DFT results

[PBEsol] Zr₂N (P4₂/mnm, no. 136): mean atomic volume = 15.7 Å^3/atom